Simulation summary

LAK ΔSCF on r²SCAN geometries predicts that a Ga atom (with a share of the trapped electrons; neighbours O at 1.91, 1.92 and 1.95 Å; nearest metal Ga at 2.54 Å; 4.11 Å from the defect) at an O vacancy holding one H (charge -1; as H on metal; the missing O was bonded to 1 In, 1 Ga and 2 Zn; nearest metals Ga at 1.9 Å, In at 2.2 Å, Zn at 2.2 Å, Zn at 2.7 Å and Zn at 3.6 Å) in a-InGaZnO<sub>4</sub> cooled at a rate of 270 × 10¹² K/s (remark: not checked against measurements; a learned potential made the glass; it may ionize in a larger cell; metals trap two of the electrons, and in HSE06 such forms are almost never as stable as charge +1; without the cell's charged background, about 0.2 eV higher per unit of positive charge) has a XPS chemical shift ΔE<sub>b</sub> of the Ga 2p level relative to its mean in the defect-free film of -0.96 eV.